## famatinite-type Cu₃SbSe₄
DFT (PBEsol) results
electronic density of states near the Fermi level (within about 0.2 eV): 0.331 states/eV per atom